crystal  symmetry  system  functional  remark  result
Na4SeS  P4/mmm  -  TPSS  -  energy of mixing ΔE_mix (reference states: Na₂Se and Na₂S, both in space group Fm-3m) 5.003 meV/atom
strontium hafnium zirconium oxide Sr₂HfZr₂O₈  C2/m, No. 12  -  PBEsol  -  polycrystalline P-wave velocity 5.655 km s⁻¹; transverse wave speed c_T in a polycrystalline solid 2.945 km s⁻¹; elastic-constant Debye temperature T_D 397.4 K
Na₂ZnSiS₄  I-4, No. 82  -  LDA  doubtful: it includes the strain energy of another functional's geometry  E_form -1.04 eV/atom
ordered Ge₀.₂₅Si₀.₇₅  P2/m, No. 10  -0.5% isotropic strain within the (010) plane  optB88-vdW  -  cell volume per atom 21.0 Å³ per atom
In₂Al₂S₂TeSe  Pm, No. 6  -  PBEsol  -  electron effective mass m* 0.33 m₀
lithium sodium bismuth bromide LiNa₂BiBr₆  R3, No. 146  -  r2SCAN  -  E_form -1.51 eV/atom
Sr₂V₂O₇ (strontium pyrovanadate)  C2/m, No. 12  -  vdW-DF2  doubtful  electron effective mass m* 2.53 m₀
chalcopyrite CuAlSe2  I-42d  +2.25% uniaxial strain along [110], other dimensions held  PET-OMat-S (machine-learned potential)  -  strain energy E_s 3.697 meV/atom; stress along the uniaxial loading direction (positive for tension) 2.295 GPa
Y2O2Te  I4/mmm  at 2.5 GPa  PBEsol  -  lowest ω_opt(Γ) (< 0 if imaginary) 82.56 cm-1; mean phonon thermal conductivity κ_ph at a temperature of 300 K 7.457 W/m-K; κ_ph(300 K) perpendicular to the c axis 9.312 W/m-K; direction-averaged lattice contribution to the thermal conductivity at 300 K with every element isotopically pure 7.553 W/m-K
tantalum cobalt carbide Ta₈Co₃C  P422, No. 89  -  OFR2  -  density of states within about 0.4 eV of the Fermi energy 0.832 states/eV per atom
ordered Ba₀.₅Ca₀.₅  Pmmn, No. 59  lattice fixed to that of BaSr  rev-vdW-DF2  -  density of states within about 0.2 eV of the Fermi energy 1.456 states/eV per atom; average Fermi velocity 2.156 10⁵ m/s
AlWCN  P3m1, No. 156  -  PET-OMat-S (machine-learned potential)  -  cell volume per atom 11.9 Å³ per atom
MgSeO₄ (magnesium selenate)  I-4, No. 82  -  PBEsol  -  cell volume per atom 18.7 Å³ per atom
hafnium niobium nitride Hf₂Nb₂N₃  I4/mmm, No. 139  -  MACE-MPA-0 (machine-learned potential)  -  cell volume per atom 12.7 Å³ per atom
lanthanum bismuth oxide LaBiO₄  C2/c, No. 15  -  PBEsol  -  G_VRH 52.83 GPa; VRH Young's modulus 138.1 GPa; VRH Poisson's ratio 0.307; polycrystalline P-wave velocity 4.939 km s⁻¹; transverse wave speed c_T in a polycrystalline solid 2.606 km s⁻¹
ruthenium iridium oxide RuIrO₄  Cmmm, No. 65  -  PBEsol  -  lowest ω_opt(Γ) (< 0 if imaginary) 189.4 cm-1; electron-phonon interaction constant lambda 0.194; electron mean free path (EMFP) at 300 K 12.74 nm
PtSnSeS₂  C2/m, No. 12  -  rVV10  -  lowest ω_opt(Γ) (< 0 if imaginary) 26.08 cm-1
WRh  Pmma  -  PET-OMAD-S (machine-learned potential)  -  lowest ω_opt(Γ) (< 0 if imaginary) 43.04 cm-1
ReFe4  I4/mmm  -  PET-OMat-S (machine-learned potential)  -  G_VRH 94.38 GPa; VRH Young's modulus 244.3 GPa; C11 281.1 GPa; C12 151.1 GPa; C13 163.9 GPa; C33 260.6 GPa
Mn₂B₂Si  Cmmm, No. 65  -1.6% isotropic strain within the (001) plane  r2SCAN  -  a 2.848 Å; lattice constant b 10.47 Å; lattice constant c 2.739 Å; mass density 6.491 g/cm³; mean nearest-neighbour distance 1.958 Å; shortest Si–neighbor distance in the first coordination shell 2.151 Å
SrCaBr2  R-3m  -  MACE-MPA-0 (machine-learned potential)  -  cell volume per atom 38.5 Å³ per atom
La2FeZnO6  R-3  at 20 GPa  CHGNet 0.3.0 (machine-learned potential)  -  cell volume per atom 11.0 Å³ per atom
intermetallic NbCdGa₂  P4/mmm, No. 123  -  HSE06  without LO-TO splitting  highest-frequency Γ mode without LO–TO splitting 210 cm-1
AgNi4Zn5  P4/mmm  -  PBEsol  -  C33 177.9 GPa; C44 92.48 GPa; VRH Poisson's ratio 0.328; polycrystalline P-wave velocity 5.081 km s⁻¹; transverse wave speed c_T in a polycrystalline solid 2.571 km s⁻¹; elastic-constant Debye temperature T_D 372.6 K
Hg₂Zn₅S₄Se₃  R3m, No. 160  -  Stillinger-Weber (force field)  -  lowest ω_opt(Γ) (< 0 if imaginary) 28.66 cm-1
ordered Hf₀.₅Ti₀.₅O₂  P2/c, No. 13  -  r2SCAN  -  elastic-constant Debye temperature T_D 425.6 K
intermetallic Mg₃Zr₂  R-3m, No. 166  -  LDA (VWN)  -  density of states within about 0.2 eV of the Fermi energy 0.807 states/eV per atom
LaTeF  P4/nmm, No. 129  -  PBEsol  -  orientationally averaged effective hole mass (harmonic average) 0.379 m₀; G_VRH 38.37 GPa; VRH Young's modulus 98.51 GPa; ΔE (vs. P63/mmc phase) 25.07 meV/atom; VRH Poisson's ratio 0.284
Zn5S3Te2  I-4m2  -  PBEsol  -  cell volume per atom 22.4 Å³ per atom
orthorhombic nickel germanide  Pnma, No. 62  -  HSEsol  -  density of states within about 0.2 eV of the Fermi energy 0.188 states/eV per atom
ordered InP₀.₈Sb₀.₂  Cm, No. 8  uniaxial [100] strain of +2%  PBEsol  -  strain energy E_s 3.013 meV/atom; stress along the uniaxial loading direction (positive for tension) 1.804 GPa
Li₂Na₂ZrS₃Se  P1, No. 1  -  r2SCAN  -  electron effective mass m* 0.92 m₀